When an O atom (bonded to 1 In and 2 Ga; 3.39 Å from the defect) at an O vacancy holding one H (charge +1; as H on metal; the missing O was bonded to 4 Ga; nearest metals Ga at 1.9 Å, Ga at 2.1 Å, Ga at 2.5 Å, Ga at 2.7 Å and Ga at 3.0 Å) in amorphous In-Ga oxide (In:Ga = 1:5) is calculated with LAK on r2SCAN geometries (remark: such values missed their lab check; a learned potential made the glass; the structure isn't a minimum in HSE06; includes a lasting rearrangement of the glass), the quadrupole coupling C_Q of ¹⁷O is 5.06 MHz. We ran r2SCAN on an O atom (bonded to 2 In and 1 Ga; 3.38 Å from the defect) at an O vacancy holding two H (charge 0; as two H on metals; the missing O was bonded to 3 In and 1 Ga; nearest metals Ga at 1.9 Å, In at 2.3 Å, In at 2.4 Å, In at 2.8 Å and Zn at 3.3 Å) in InGaZnO4 in a low-density amorphous state at 5.53 g/cm³ (remark: such values missed their lab check; a learned potential made the glass; includes a lasting rearrangement of the glass) and found that its quadrupole coupling C_Q of ¹⁷O is 5.08 MHz and its field-gradient asymmetry η is 0.69. When an O atom (bonded to 4 In; 2.81 Å from the defect) at an O vacancy (charge +2; the missing O was bonded to 4 In; nearest metals In at 2.1 Å, In at 2.1 Å, In at 2.6 Å, In at 3.0 Å and In at 3.5 Å) in In2O3 with an amorphous structure is calculated with r2SCAN (remark: such values missed their lab check; a learned potential made the glass), the quadrupole coupling C_Q of ¹⁷O is 2.20 MHz and the field-gradient asymmetry η is 0.60. When an O atom (bonded to 3 In; 3.17 Å from the defect) at two interstitial H from a split H2 (charge 0; as one H on metal and a hydroxyl; the metals nearest to either H are Zn at 1.6 Å, Zn at 1.7 Å, In at 2.6 Å, Zn at 2.6 Å and In at 2.6 Å) in amorphous In-Zn oxide (In:Zn = 2:1) is calculated with HSE06 on r2SCAN geometries (remark: such values missed their lab check; a learned potential made the glass), the quadrupole coupling C_Q of ¹⁷O is 2.86 MHz. When an O atom (bonded to 1 In and 3 Zn; to 1 In and 2 Zn without the defect; 2.21 Å from the defect) at an O vacancy (charge +2; the missing O was bonded to 2 In and 2 Zn; nearest metals In at 2.1 Å, Zn at 2.4 Å, In at 2.5 Å, Zn at 2.7 Å and Zn at 2.9 Å) in amorphous oxide with a metal composition of In:Ga:Zn = 5:1:3 is calculated with LAK on r2SCAN geometries (remark: such values missed their lab check; a learned potential made the glass; includes a lasting rearrangement of the glass), the quadrupole coupling C_Q of ¹⁷O is -1.44 MHz. We ran LAK on r2SCAN geometries on an O atom (bonded to 1 Ga and 2 Zn; 3.03 Å from the defect) at interstitial H (charge +1; as a hydroxyl; nearest metals Zn at 2.4 Å, Zn at 2.4 Å, Zn at 2.5 Å, Zn at 2.5 Å and Zn at 2.7 Å) in amorphous Ga-Zn oxide (Ga:Zn = 1:5) (remark: such values missed their lab check; a learned potential made the glass; the sign means little, as η is near 1) and found that its quadrupole coupling C_Q of ¹⁷O is -4.14 MHz. We ran r2SCAN on an O atom (bonded to 2 In and 2 Zn; 2.79 Å from the defect) at an O vacancy (charge +2; the missing O was bonded to 2 Ga and 2 Zn; nearest metals Ga at 1.9 Å, Zn at 2.4 Å, Ga at 2.4 Å, Zn at 2.5 Å and Zn at 3.6 Å) in amorphous In-Ga-Zn oxide (In:Ga:Zn = 2:1:3) (remark: such values missed their lab check; a learned potential made the glass; includes a lasting rearrangement of the glass; the sign means little, as η is near 1) and found that its quadrupole coupling C_Q of ¹⁷O is -1.53 MHz and its field-gradient asymmetry η is 0.98. When an O atom (bonded to 3 Ga and 1 Zn; 3.61 Å from the defect) at an O vacancy with one H 2.9 Å away (charge -1; as H on metal; the missing O was bonded to 1 In and 2 Ga; the metals nearest to the vacant site are Ga at 1.4 Å, Ga at 1.6 Å, In at 2.2 Å, Ga at 2.8 Å and Ga at 3.5 Å) in amorphous oxide with a metal composition of In:Ga:Zn = 2:3:1 is calculated with LAK on r2SCAN geometries (remark: such values missed their lab check; a learned potential made the glass; metals trap two of the electrons, and in HSE06 such forms are almost never as stable as charge +1), the quadrupole coupling C_Q of ¹⁷O is 2.05 MHz. When an O atom (bonded to 4 In; 2.82 Å from the defect) at an O vacancy holding one H (charge -1; as H on metal; the missing O was bonded to 3 In; nearest metals In at 1.8 Å, In at 2.1 Å, In at 2.4 Å, In at 3.4 Å and In at 3.6 Å) in amorphous ternary oxide containing indium and zinc in a mole ratio of 5 to 1 is calculated with r2SCAN (remark: such values missed their lab check; a learned potential made the glass; it may ionize in a larger cell; metals trap two of the electrons, and in HSE06 such forms are almost never as stable as charge +1), the quadrupole coupling C_Q of ¹⁷O is 2.11 MHz and the field-gradient asymmetry η is 0.40. When an O atom (bonded to 1 In, 1 Ga and 2 Zn at 1.83 to 2.36 Å) in amorphous oxide with a metal composition of In:Ga:Zn = 1:3:6 (defect-free, quenched sample 7) is calculated with r2SCAN (remark: such values missed their lab check; a learned potential made the glass), the quadrupole coupling C_Q of ¹⁷O is -3.51 MHz and the field-gradient asymmetry η is 0.55. When an O atom (bonded to 3 Ga at 1.85 to 1.89 Å) in amorphous ternary oxide containing gallium and zinc in a mole ratio of 2 to 1 (defect-free, quenched sample 6) is calculated with HSE06 on r2SCAN geometries (remark: such values missed their lab check; a learned potential made the glass), the quadrupole coupling C_Q of ¹⁷O is 6.06 MHz. When an O atom (bonded to 1 In and 2 Ga; 3.04 Å from the defect) at an O vacancy (charge +2; the missing O was bonded to 3 In and 1 Ga; nearest metals Ga at 2.0 Å, In at 2.3 Å, In at 2.7 Å, In at 2.8 Å and In at 3.1 Å) in amorphous In-Ga oxide (In:Ga = 3:1) is calculated with r2SCAN (remark: such values missed their lab check; a learned potential made the glass), the quadrupole coupling C_Q of ¹⁷O is 5.55 MHz and the field-gradient asymmetry η is 0.19. We ran r2SCAN on an O atom (bonded to 3 In and 1 Zn at 2.02 to 2.18 Å) in amorphous oxide with a metal composition of In:Ga:Zn = 5:1:6 (defect-free, quenched sample 6) (remark: such values missed their lab check; a learned potential made the glass) and found that its quadrupole coupling C_Q of ¹⁷O is 2.05 MHz and its field-gradient asymmetry η is 0.77. When an O atom (bonded to 2 In and 1 Ga at 1.85 to 2.12 Å) in amorphous oxide with a metal composition of In:Ga:Zn = 1:2:1 (defect-free, quenched sample 7) is calculated with r2SCAN (remark: such values missed their lab check; a learned potential made the glass), the quadrupole coupling C_Q of ¹⁷O is 5.78 MHz and the field-gradient asymmetry η is 0.72. We ran r2SCAN on an O atom (bonded to 2 In and 2 Zn at 2.02 to 2.46 Å) in amorphous In-Zn oxide (In:Zn = 1:2) (defect-free, quenched sample 5) (remark: such values missed their lab check; a learned potential made the glass) and found that its quadrupole coupling C_Q of ¹⁷O is -2.30 MHz and its field-gradient asymmetry η is 0.38. When an O atom (bonded to 4 Zn; 3.71 Å from the defect) at interstitial H (charge -1; as H on metal; nearest metals Zn at 1.5 Å, Zn at 1.8 Å, Zn at 2.1 Å, Zn at 2.7 Å and Zn at 3.1 Å) in amorphous ternary oxide containing indium and zinc in a mole ratio of 1 to 3 is calculated with HSE06 on r2SCAN geometries (remark: such values missed their lab check; a learned potential made the glass; usually not the lowest form at this charge), the quadrupole coupling C_Q of ¹⁷O is 1.73 MHz. When an O atom (bonded to 2 Ga and 1 Zn; 2.80 Å from the defect) at an O vacancy (charge +2; the missing O was bonded to 2 Ga and 1 Zn; nearest metals Zn at 2.0 Å, Ga at 2.4 Å, Ga at 3.0 Å, Zn at 3.5 Å and In at 3.6 Å) in amorphous oxide with a metal composition of In:Ga:Zn = 1:4:1 is calculated with HSE06 on r2SCAN geometries (remark: such values missed their lab check; a learned potential made the glass), the quadrupole coupling C_Q of ¹⁷O is 5.12 MHz. When an O atom (bonded to 2 In and 1 Ga; 3.85 Å from the defect) at an O vacancy (charge +2; the missing O was bonded to 4 In; nearest metals In at 2.0 Å, In at 2.6 Å, In at 2.6 Å, In at 2.7 Å and In at 3.6 Å) in amorphous oxide with a metal composition of In:Ga:Zn = 4:1:1 is calculated with r2SCAN (remark: such values missed their lab check; a learned potential made the glass; includes a lasting rearrangement of the glass), the quadrupole coupling C_Q of ¹⁷O is 5.97 MHz and the field-gradient asymmetry η is 0.44. When an O atom (bonded to 3 In and 1 Ga; 3.47 Å from the defect) at an O vacancy with one H 2.6 Å away (charge -1; as H on metal; the missing O was bonded to 3 In; the metals nearest to the vacant site are In at 1.7 Å, In at 1.8 Å, In at 2.3 Å, In at 3.1 Å and Ga at 3.4 Å) in amorphous oxide with a metal composition of In:Ga:Zn = 2:1:1 is calculated with LAK on r2SCAN geometries (remark: such values missed their lab check; a learned potential made the glass; it may ionize in a larger cell; metals trap two of the electrons, and in HSE06 such forms are almost never as stable as charge +1), the quadrupole coupling C_Q of ¹⁷O is -1.33 MHz. We ran r2SCAN on an O atom (bonded to 1 In and 2 Ga at 1.88 to 2.17 Å) in amorphous ternary oxide containing indium and gallium in a mole ratio of 1 to 1 (defect-free, quenched sample 8) (remark: such values missed their lab check; a learned potential made the glass) and found that its quadrupole coupling C_Q of ¹⁷O is 4.47 MHz and its field-gradient asymmetry η is 0.64. When an O atom (bonded to 4 In; 3.97 Å from the defect) at interstitial H (charge +1; as a hydroxyl; nearest metals In at 2.5 Å, In at 2.7 Å, In at 2.7 Å, In at 2.8 Å and In at 2.9 Å) in amorphous In-Ga oxide (In:Ga = 2:1) is calculated with r2SCAN (remark: such values missed their lab check; a learned potential made the glass), the quadrupole coupling C_Q of ¹⁷O is 2.73 MHz and the field-gradient asymmetry η is 0.55. We ran LAK on r2SCAN geometries on an O atom (of a hydroxyl; neighbours Ga at 1.88 Å (which has 4 O), Ga at 1.91 Å (5 O); H at 0.984 Å; 0.98 Å from the defect) at interstitial H (charge +1; as a hydroxyl; nearest metals Ga at 2.6 Å, Ga at 2.6 Å, Ga at 2.7 Å, Ga at 3.1 Å and In at 3.3 Å) in amorphous ternary oxide containing indium and gallium in a mole ratio of 1 to 2 (remark: such values missed their lab check; a learned potential made the glass; includes a lasting rearrangement of the glass; the sign means little, as η is near 1) and found that its quadrupole coupling C_Q of ¹⁷O is 6.23 MHz and its field-gradient asymmetry η is 0.91. When an O atom (neighbours Ga at 1.91 Å (which has 4 O), Zn at 1.96 Å (3 O), Zn at 2.07 Å (4 O), Zn at 2.14 Å (4 O); 3.06 Å from the defect) at an O vacancy with one H 2.2 Å away (charge -1; as H on metal; the missing O was bonded to 1 Ga and 3 Zn; the metals nearest to the vacant site are Ga at 1.5 Å, Zn at 1.7 Å, Zn at 1.8 Å, Zn at 2.0 Å and Ga at 3.3 Å) in amorphous ternary oxide containing gallium and zinc in a mole ratio of 1 to 1 is calculated with HSE06 on r2SCAN geometries (remark: such values missed their lab check; a learned potential made the glass; metals trap two of the electrons), the quadrupole coupling C_Q of ¹⁷O is 1.81 MHz and the field-gradient asymmetry η is 0.36. When an O atom (neighbours Zn at 1.96 Å (which has 5 O), Zn at 1.99 Å (3 O), Zn at 2.00 Å (3 O), Zn at 2.00 Å (4 O); 2.54 Å from the defect) at an O vacancy holding one H (charge -1; as H on metal; the missing O was bonded to 2 Ga and 1 Zn; nearest metals Ga at 1.5 Å, Ga at 1.7 Å, Zn at 2.1 Å, Zn at 3.2 Å and Zn at 3.4 Å) in amorphous In-Ga-Zn oxide (In:Ga:Zn = 1:1:2) is calculated with LAK on r2SCAN geometries (remark: such values missed their lab check; a learned potential made the glass; metals trap two of the electrons, and in HSE06 such forms are almost never as stable as charge +1), the quadrupole coupling C_Q of ¹⁷O is -1.07 MHz and the field-gradient asymmetry η is 0.50.